Simulation summary

| Formula | Case | Theory | Remark | Harmonic wavenumber for a supercell of 80 lattice sites with single-k-point sampling [cm-1] |
|---|---|---|---|---|
| α-Al2O3 | native O interstitial (O(i)), charge -2, C2 symmetry, local vibrational mode: the highest of 2 | HSE06 at r2SCAN's lattice | its lab check passed, but had no case like this | 975 |